Calculated properties

m-ZrO$_{2}$(001), clean surface, etch step *OH + *OH → *O + H2O(g) (H2O forming from OH and a neighbouring OH; once the site has reacted with 2 HBr), 1.07 nm² surface cell
functional: rev-vdW-DF2//r2SCAN+rVV10
remark: not checked against measurements; a higher saddle may lie on the way; the initial surface may have a lower form; the saddle covers only a later part of the step; the surface is metastable, as it has a lower form
barrier height measured from the initial state of the reaction path: 0.19 eV
highest overall barrier between any state and a later state, with the desorption step counted: 1.30 eV

hydroxylated (-111) surface of monoclinic HfO$_{2}$ with 2.3 terminal and 2.3 bridging OH groups per nm², C atom (bonded to 3 H and C; one of 12 alike) of intact adsorbed Hf(OtBu)4, coverage = 0.57/nm2
functional: HSE06 ΔSCF on r2SCAN+rVV10 geometries
remark: its lab check passed, but had no case like this
C 1s binding energy (referenced to the vacuum level of the adsorbate-free surface, calibrated to one measured line): 289.46 eV

hexagonal elemental ruthenium (P6$_{3}$/mmc), (0001) cleavage with Mn replacing Ru atoms at the fracture plane, Mn coverage 3.95 atoms nm⁻² or 1 per 4 primitive 1×1 cells of the plane, no net cell charge, cut through a 2.13 Å interlayer gap, Mn embedded in the bulk before separation
functional: r²SCAN
remark: r2SCAN probably overstates the clean faces' magnetism
Bader charge on Mn: 0.68 e
nearest Mn–Ru separation: 2.646 angstrom
magnetic moment on the Mn atom: 3.08 Bohr magnetons
sheet-normal dilatation: -0.05 angstrom

hydroxylated Al$_{2}$O$_{3}$(0001) of the α phase, with 15.3 bridging OH groups per nm², reaction O-H* + SiMe2(OMe)2 → O-SiMe2(OMe)* + MeOH (first ligand exchange), 1.37 nm² supercell
functional: HSE06-D3(BJ)//r2SCAN+rVV10
remark: r2SCAN+rVV10 missed its lab check on barriers; a higher saddle may lie on the way
activation energy from the adsorbed state: 1.39 eV
relative energy of the TS (separated reactants = 0): 0.49 eV
E$_{a}$,rev (from adsorbed products): 1.45 eV
overall barrier height including desorption, max(E$_{j}$ − E$_{i}$) over all states i and later states j: 1.39 eV

the gas-phase protolysis TiBr4 + CH3C(O)OH → Ti(CH3C(O)O)Br3 + HBr
functional: PBE0-D3(BJ)//ωB97X-D3(BJ)
remark: the same calculation in ωB97M-V missed its lab check on activation energies; the saddle lies below the separated products
enthalpy of activation at 298 K (singlet pathway, from separated reactants): 8.9 kJ mol⁻¹

the reaction BH3* + I* → BH2* + HI* on Mo(321) precovered with 6.3 I per nm², 1.11 nm² cell
functional: harmonic transition-state theory on optB88-vdW//rev-vdW-DF2
remark: the same calculation in rev-vdW-DF2 missed its lab check on clean surfaces' barriers; the barrier may be too high, as the path starts above the reactants' lowest state; the layer rearranges into a higher form than its reference, and a lower one may exist
200 °C forward rate constant per site at unit coverages, log10(k/s⁻¹): -9.8
300 °C forward rate constant per site at unit coverages, log10(k/s⁻¹): -5.7
400 °C forward rate constant per site at unit coverages, log10(k/s⁻¹): -2.8

clean Ir(111) surface, surface Ir atom (bonded to H and 9 Ir, and to Si of the adsorbate; 0.1 Å above the adsorbate-free surface's top heavy atom; one of 2 alike) beside reacted SiH2(NEt2)2 (split into C8H20N2Si (on Ir) and 2 × H (on Ir)), coverage = 0.63/nm2
functional: PBEsol ΔSCF on r2SCAN+rVV10 geometries
remark: its lab check passed, but had no case like this; other products may be lower
Ir 4f7/2 core-level binding energy relative to E$_{F}$ (calibrated against one experimental peak): 60.49 eV
XPS chemical shift of Ir 4f7/2 from the substrate component: -0.32 eV

gallium mononitride, nitrogen interstitial adjacent to a scandium substitutional on gallium, charge +1, spin 1, about Cs symmetry, nucleus: Ga with 4 N at 1.95 to 1.96 Å, 3.62 Å from the atom with the most spin
functional: PBEsol on HSE06 geometries
remark: the isotropic part lacks core polarization
⁶⁹Ga isotropic hyperfine coupling: -5.81 MHz
Ga-69 dipolar hyperfine constant A$_{dip}$ (A∥ = A$_{iso}$ + 2A_dip): 0.43 MHz